Computed values

- the reaction Ru(C2H4)Cp(CO)2* → RuCp(CO)2* + C2H4* on Ru(0001): harmonic transition-state theory on RPBE//rev-vdW-DF2 (remark: a ligand is bound by another atom than usual; an adsorbate's ring lies on the surface, and has nearly left its metal; the path may rise further; only an estimate, as no saddle converged) log10(kf/s⁻¹) at 200 °C 4.3, log10(kf/s⁻¹) at 300 °C 5.7, log10(kf/s⁻¹) at 400 °C 6.7
- wurtzite AlN [P63mc], Pt on Al's site, net spin 2 μB at charge +1 and 3 μB at charge 0: DD-r²SCAN (0/1+) CTL above the VBM 1.96 eV, (0/1+) CTL below the CBM 4.69 eV
- Co [P63/mmc], under a constant hydrostatic tension of 2 GPa, in tension along [0001], other stresses relaxed, stress and strain counted from the hydrostatic state: r2SCAN meta-GGA (remark: past the first instability in PBEsol) true axial stress σt under 27.5% tensile strain 35.6 GPa, true axial stress σt under 30% tensile strain 36.0 GPa, true axial stress σt under 32.5% tensile strain 35.9 GPa, true axial stress σt under 35% tensile strain 35.5 GPa, true axial stress σt under 37.5% tensile strain 34.8 GPa
- clean InN(0001)-2×2 with In adatoms, reaction Zn(C2H5)2(g) → ZnC2H5* + C2H5* (dissociative adsorption; ZnC2H5 goes to the In rest atom and C2H5 to the In adatom) at an adatom and the nearest rest atom (bare In and bare In), 1.30 nm² cell: HSE06-D3(BJ)//r²SCAN+rVV10 (remark: not checked against measurements; an electron probably moves on adsorption; its electronic state is in doubt; the surface has already gained unpaired spins) adsorption energy before reaction (negative if bound) -1.34 eV
- gaseous VCl3(NHtBu)⁻, triplet, anion of: (tert-butylamido)trichlorovanadium: PBE0-D3(BJ)//ωB97X-D3(BJ) (remark: the singlet is spin-contaminated, so the true gap is probably about twice this) triplet-to-singlet electronic energy change 0.52 eV
- wurtzite AlN doped with 33.3% Y on the cation sites, uniform switching path through layered-hexagonal, (0001) film, ε_biax = -1%, one quasirandom Al32Y16N48 cell: r²SCAN+rVV10 switched charge density along c divided by two (Ps) 111.6 μC/cm2, average displacement of the anions with respect to the cations 1.168 Å, effective charge of an anion over its travel -2.96 e
- amorphous oxide of In and Zn in the atomic ratio 1:2, Zn atom (bonded to 3 O; to 4 O without the defect; 3.49 Å from the defect) at interstitial H (charge -1; as a hydroxyl; nearest metals Zn at 2.4 Å, Zn at 2.5 Å, Zn at 2.5 Å, Zn at 2.5 Å and In at 3.1 Å): r2SCAN meta-GGA (remark: such values missed their lab check; a learned potential made the glass; it may ionize in a larger cell; metals trap two of the electrons, and in HSE06 such forms are almost never as stable as charge +1; includes a lasting rearrangement of the glass) electric quadrupole interaction constant C_Q(⁶⁷Zn) -20.1 MHz, ηQ 0.35
- GaN(10-10) with 1 ML of NH2 on Ga and 1 ML of H on N (1 ML = one per top-layer atom of that element), C atom (in C5H7O2, which has no bond to the surface; bonded to O and 2 C; one of 2 alike) of reacted acetylacetone (enol) (split into C5H7O2 (with no bond to the surface) and H (on N)), coverage = 1.01/nm2: HSE06 ΔSCF on r²SCAN+rVV10 geometries (remark: its lab check passed, but had no case like this; other products may be lower) C 1s BE (vs. E_vac of the adsorbate-free surface, one-point calibration to experiment) 291.00 eV
- cubic In2O3, hydrogen–carbon complex (H_i–C_O), total spin moment of 0 μB in the +3 charge state and 1 μB in the +2 charge state, with a metastable structure in the +3 charge state: HISS (remark: it has rearranged away from the named sites; one charge is never the lowest (negative U)) offset ΔQ of the potential energy curve minima for charge states +3 and +2 4.16 amu^½ Å, ΔR_max between charge states +3 and +2 0.41 Å
- amorphous In-Zn oxide (In:Zn = 2:1), O atom (bonded to 4 In at 2.08 to 2.37 Å), defect-free, quenched sample 3: HSE06 on r²SCAN geometries (remark: such values missed their lab check; a learned potential made the glass) ¹⁷O NMR quadrupolar coupling parameter C_Q -2.51 MHz
- O-site-doped In2O3 (Ia-3) with [I]/([I] + [O]) = 1.04% (4.8×10²⁰ cm⁻³), neutral dopants arranged periodically, fixed undoped r2SCAN cell, without spin-orbit interaction: TASK on r²SCAN geometries (remark: the same calculation in HSE06 missed its lab check) Fermi level position above the VBM 3.419 eV, shift of the absorption edge to higher energy 0.763 eV, electron Drude effective mass 0.346 mₑ, ωp (unscreened) 1.38 eV
- amorphous Ga-Zn oxide (Ga:Zn = 1:2), O atom (of a hydroxyl; neighbours Ga at 1.89 Å (which has 4 O), Zn at 2.03 Å (4 O); H at 0.999 Å; 1.0 Å from the defect) at interstitial H (charge +1; as a hydroxyl; nearest metals Ga at 2.4 Å, Zn at 2.4 Å, Zn at 2.5 Å, Zn at 2.9 Å and Zn at 3.0 Å): LAK ΔSCF on r²SCAN geometries (remark: a learned potential made the glass; includes a lasting rearrangement of the glass; without the cell's charged background, about 0.2 eV higher per unit of positive charge) O 1s BE shift vs. mean O BE of the defect-free film 1.36 eV
- amorphous 2:1:2 indium-gallium-zinc oxide, O atom (bonded to 1 In, 1 Ga and 1 Zn; to 1 In, 1 Ga and 2 Zn without the defect; 2.67 Å from the defect) at an O vacancy holding one H (charge +1; as H on metal; the missing O was bonded to 1 In, 1 Ga and 1 Zn; nearest metals Ga at 1.9 Å, Zn at 2.2 Å, Zn at 2.7 Å, In at 3.0 Å and Ga at 3.7 Å): LAK on r²SCAN geometries (remark: such values missed their lab check; a learned potential made the glass; the sign means little, as η is near 1) ¹⁷O NMR quadrupolar coupling parameter C_Q 4.41 MHz
- N2O adsorbed on Rh(111) precovered with 9.9 CO per nm², 1.01 nm² cell: rev-vdW-DF2 sum of net atomic Bader charges over the adsorbate 0.01 e, Δφ on adsorption -0.23 eV, highest unscaled harmonic adsorbate frequency ω_max 2348 1/cm
- C [Fd-3m], S on C's site next to a vacancy of C, charge -1, spin 1/2, about D3d symmetry: PBEsol on HSE06 geometries total carbon spin population 0.83 electrons, total sulfur spin population 0.17 electrons
- gaseous Cu(OAc)2, name: bis(acetato)copper: binary-encounter-Bethe (BEB) theory on G0W0 levels//ωB97X-D3(BJ) (remark: not checked against measurements) electron-impact total ionization cross section (TICS) at 12 eV 0.196 Å², electron-impact total ionization cross section (TICS) at 15 eV 1.37 Å², electron-impact total ionization cross section (TICS) at 20 eV 4.65 Å², electron-impact total ionization cross section (TICS) at 30 eV 10.1 Å², electron-impact total ionization cross section (TICS) at 50 eV 15.7 Å², electron-impact total ionization cross section (TICS) at 70 eV 17.6 Å²